{"compound": "sulvanite Cu₃NbS₄(100) surface", "method": "r2SCAN+rVV10", "semilocal electron affinity [eV]": 2.99, "semilocal ionisation energy [eV]": 4.82}